DFT results

[Au(H$_{2}$O)$_{4}$]³⁺(aq) + CH$_{2}$N$_{5}$⁻(aq) ⇌ [Au(CH$_{3}$N$_{5}$)(OH)(H$_{2}$O)$_{2}$]²⁺(aq) + H$_{2}$O, ligand, in any protonation state: 5-aminotetrazolate | ωB97M-V/SMD//B3LYP-D4 with 12 explicit outer waters plus a DLPNO-CCSD(T) correction found without them (remark: the same calculation in ωB97M-V/SMD missed its lab check; the method's mean absolute error on like measurements is 2.3 log units) | log10 of the binding constant at 25 °C 19.3
binding of C$_{6}$H$_{5}$O$_{7}$³⁻ to [Ba(H$_{2}$O)$_{9}$]²⁺ in water to give [Ba(C$_{6}$H$_{5}$O$_{7}$)(H$_{2}$O)$_{5}$]⁻ and 4 H$_{2}$O, ligand, in any protonation state: citrate | ωB97M-V/SMD//B3LYP-D4 with no outer waters (remark: this method missed its lab check; the method's mean absolute error on like measurements is 8.1 log units) | log10 of the binding constant at 25 °C 11.3 | standard Gibbs energy of reaction at 25 °C -64.7 kJ/mol
complexation reaction [Ge(H$_{2}$O)$_{4}$]²⁺ + Cl⁻ → [GeCl(H$_{2}$O)$_{2}$]⁺ + 2 H$_{2}$O in water | PBE0-D3(BJ)/SMD//B3LYP-D4 with no outer waters (remark: the same calculation in ωB97M-V/SMD missed its lab check; the method's mean absolute error on like measurements is 8.8 log units) | log10 of the binding constant at 25 °C 16.1
the aqueous equilibrium [Mg(H2O)6]²⁺ + NH2OH ⇌ [Mg(NH2OH)(H2O)5]²⁺ + H2O, ligand, in any protonation state: hydroxylamine | ωB97M-V/C-PCM//B3LYP-D4 with no outer waters (remark: the same calculation in ωB97M-V/SMD missed its lab check) | log10 of the binding constant at 25 °C -1.1
C$_{3}$H$_{4}$N$_{2}$ binding to [Ni(H$_{2}$O)$_{6}$]²⁺ in water (giving [Ni(C$_{3}$H$_{4}$N$_{2}$)(H$_{2}$O)$_{5}$]²⁺ + H$_{2}$O), ligand, in any protonation state: pyrazole | LC-ωPBE-D3(BJ)/SMD//B3LYP-D4 with no outer waters (remark: the same calculation in ωB97M-V/SMD missed its lab check; the method's mean absolute error on like measurements is 8.8 log units) | log10 of the binding constant at 25 °C 4.7
[Co(H$_{2}$O)$_{6}$]³⁺(aq) + C$_{2}$H$_{3}$O$_{2}$⁻(aq) ⇌ [Co(C$_{2}$H$_{3}$O$_{2}$)(H$_{2}$O)$_{5}$]²⁺(aq) + H$_{2}$O, ligand, in any protonation state: acetate | DLPNO-CCSD(T)/CBS//B3LYP-D4 plus ωB97M-V/SMD solvation with no outer waters (remark: the same calculation in ωB97M-V/SMD missed its lab check; the method's mean absolute error on like measurements is 9.5 log units) | log10 of the binding constant at 25 °C 19.2
binding of F⁻ to [BiF$_{3}$(H$_{2}$O)$_{4}$] in water to give [BiF$_{4}$(H$_{2}$O)]⁻ and 3 H$_{2}$O | PBE0-D3(BJ)/SMD//B3LYP-D4 with 12 explicit outer waters (remark: the same calculation in ωB97M-V/SMD missed its lab check; the method's mean absolute error on like measurements is 2.2 log units) | log10 of the binding constant at 25 °C 1.1
[Al(H$_{2}$O)$_{6}$]³⁺(aq) + SO$_{4}$²⁻(aq) ⇌ [Al(SO$_{4}$)(H$_{2}$O)$_{5}$]⁺(aq) + H$_{2}$O, ligand, in any protonation state: sulfate | ωB97M-V/SMD//B3LYP-D4 with no outer waters (remark: this method missed its lab check; the method's mean absolute error on like measurements is 8.1 log units) | log10 of the binding constant at 25 °C 17.2 | standard Gibbs energy of reaction at 25 °C -98.4 kJ/mol
ligand exchange [In(H$_{2}$O)$_{6}$]³⁺ + Cl⁻ → [InCl(H$_{2}$O)$_{5}$]²⁺ + H$_{2}$O in water | PBE0-D3(BJ)/SMD//B3LYP-D4 with 12 explicit outer waters (remark: the same calculation in ωB97M-V/SMD missed its lab check; the method's mean absolute error on like measurements is 2.2 log units) | log10 of the binding constant at 25 °C 1.1
[Ru(H$_{2}$O)$_{6}$]³⁺(aq) + C$_{2}$H$_{2}$N$_{3}$⁻(aq) ⇌ [Ru(C$_{2}$H$_{3}$N$_{3}$)(OH)(H$_{2}$O)$_{4}$]²⁺(aq) + H$_{2}$O, ligand, in any protonation state: 1,2,3-triazole | r²SCAN-D4/SMD//B3LYP-D4 with 12 explicit outer waters (remark: the same calculation in ωB97M-V/SMD missed its lab check; the method's mean absolute error on like measurements is 1.9 log units) | log10 of the binding constant at 25 °C 17.3
aqueous equilibrium [CeCl(H2O)7]²⁺ + Cl⁻ ⇌ [CeCl2(H2O)7]⁺ | ωB97M-V/SMD//B3LYP-D4 with no outer waters (remark: this method missed its lab check; the method's mean absolute error on like measurements is 8.1 log units) | log10 of the binding constant at 25 °C 4.1 | standard Gibbs energy of reaction at 25 °C -23.5 kJ/mol
aqueous-phase ligand exchange [Ni(H$_{2}$O)$_{6}$]²⁺ + CHO$_{2}$⁻ → [Ni(CHO$_{2}$)(H$_{2}$O)$_{5}$]⁺ + H$_{2}$O, ligand, in any protonation state: formate | r²SCAN-D4/SMD//B3LYP-D4 with no outer waters (remark: the same calculation in ωB97M-V/SMD missed its lab check; the method's mean absolute error on like measurements is 8.8 log units) | log10 of the binding constant at 25 °C 8.2